With DFT-PBEsol, we obtain for a SrPdRuGe2(100) slab in I-4m2, No. 119 (4.2 Å film) a surface energy of 1.4 J/m². With DFT-PBEsol, we obtain for an Au5Zn4Ge(101) slab in P4/mmm, No. 123 (6.3 Å film) a surface energy of 0.9 J/m². Calculations on a SrMg2Pt(11-20) slab in R3m, No. 160 (11.5 Å film) with vdW-DF3-opt1 (remark: doubtful: it includes the strain energy of another functional's geometry) yield a surface energy of 0.8 J/m². With DFT-PBEsol, we obtain for a Cd2HgS2Te(010) slab in Imm2, No. 44 (12.9 Å film) a surface energy of 0.4 J/m². Calculations on the (010) surface of Sr3Cu2O5 in Immm (7.8 Å film) with GAM (remark: doubtful: it includes the strain energy of another functional's geometry) yield a surface energy of 0.8 J/m². Calculations on a Ru3Ir3Co(11-20) slab in R3m, No. 160 (4.0 Å film) with DFT-PBEsol yield a surface energy of 3.2 J/m². With DFT-PBEsol, we obtain for the (11-20) surface of Mo3MnAl2C2 in P3m1 (7.4 Å film) a surface energy of 2.7 J/m². With DFT (LDA), we obtain for the (101) surface of Mg5Ni in P4/mmm (9.0 Å film) (remark: doubtful: it includes the strain energy of another functional's geometry) a surface energy of 0.9 J/m². Calculations on a Zr3FeAl3Si2(10-10) slab in P-62m, No. 189 (11.4 Å film) with DFT-PBEsol yield a surface energy of 1.7 J/m². Calculations on an Al2O3(10-10) slab in P63/mmc, No. 194 (7.8 Å film) with hybrid DFT (HSE06) yield a surface energy of 1.5 J/m². In experiments on Al2O3 (phase not stated), the mean surface energy is 0.905 J/m² (face). Calculations on a CdSnAsSb(11-20) slab in R3m, No. 160 (6.7 Å film) with DFT (r2SCAN) yield a surface energy of 0.5 J/m². Calculations on an Y6RuRh5(010) slab in Cmmm, No. 65 (21.5 Å film) with PET-OMat-S (machine-learned potential) yield a surface energy of 1.2 J/m². Calculations on a ZrTi2Ru3(110) slab in P4/mmm, No. 123 (6.6 Å film) with PET-MAD-S 1.6 (machine-learned potential) yield a surface energy of 2.6 J/m². Calculations on a LaRhPdP2(100) slab in P4/nmm, No. 129 (6.3 Å film) with hybrid DFT (HSE06) (remark: doubtful: it includes the strain energy of another functional's geometry) yield a surface energy of 1.3 J/m². Calculations on a FeCo3Ni2(11-20) slab in P3m1, No. 156 (6.1 Å film) with EAM (force field) yield a surface energy of 2.1 J/m². Calculations on a BiAs3Se6(010) slab in P21/m, No. 11 (7.7 Å film) with HISS (remark: doubtful: it includes the strain energy of another functional's geometry) yield a surface energy of 0.1 J/m². With PET-OMat-S (machine-learned potential), we obtain for a SrRh2Sn2(101) slab in I4/mmm, No. 139 (12.3 Å film) a surface energy of 1.0 J/m². Calculations on an AgMnSe2(11-20) slab in P-3m1, No. 164 (5.6 Å film) with DFT-PBEsol yield a surface energy of 0.6 J/m². Calculations on a FeCo5Ga6(001) slab in Immm, No. 71 (18.1 Å film) with hybrid DFT (HSE06) (remark: doubtful: it includes the strain energy of another functional's geometry) yield a surface energy of 2.0 J/m². Calculations on the (100) surface of Rb2MgHF3 in Immm (6.1 Å film) with DFT-PBEsol yield a surface energy of 0.4 J/m². With DFT (LDA), we obtain for a MgCuAs(11-20) slab in P3m1, No. 156 (4.1 Å film) (remark: doubtful: it includes the strain energy of another functional's geometry) a surface energy of 0.9 J/m². Calculations on a NbGe(001) slab in P213, No. 198 (10.2 Å film) with r²SCAN+SOC yield a surface energy of 1.8 J/m². With hybrid DFT (HSE06), we obtain for a Hg3STe2(100) slab in Cmc21, No. 36 (20.0 Å film) (remark: doubtful: it includes the strain energy of another functional's geometry) a surface energy of 0.1 J/m². With DFT-PBEsol, we obtain for a Rh5Zn4Si(110) slab in P4/mmm, No. 123 (4.2 Å film) a surface energy of 2.0 J/m². Calculations on an Au2Ga2Sb(0001) slab in P63/mmc, No. 194 (19.2 Å film) with DFT (LDA) (remark: doubtful: it includes the strain energy of another functional's geometry) yield a surface energy of 0.8 J/m². Calculations on the (11-20) surface of CaBe2P2 in P-3m1 (9.3 Å film) with hybrid DFT (HSE06) yield a surface energy of 0.8 J/m². Calculations on an ErCu2Si2(100) slab in I4/mmm, No. 139 (7.8 Å film) with DFT-PBEsol yield a surface energy of 1.7 J/m². Calculations on a MgY3Ir3Zn2(010) slab in Amm2, No. 38 (12.2 Å film) with PET-MAD-S 1.6 (machine-learned potential) yield a surface energy of 1.6 J/m². With vdW-DF, we obtain for the (110) surface of Sc4Rh5In in P4/mmm (9.1 Å film) (remark: doubtful: it includes the strain energy of another functional's geometry) a surface energy of 1.4 J/m². Calculations on the (100) surface of Bi2Te2Se in P21/m (12.3 Å film) with DFT (LDA) (remark: doubtful: it includes the strain energy of another functional's geometry) yield a surface energy of 0.2 J/m². With r²SCAN-L, we obtain for the (100) surface of Pb4CdTe5 in C2/m (11.6 Å film) (remark: doubtful: it includes the strain energy of another functional's geometry) a surface energy of 0.4 J/m². Calculations on the (10-10) surface of SnTe2 in P-3m1 (11.1 Å film) with optPBE-vdW yield a surface energy of 0.4 J/m².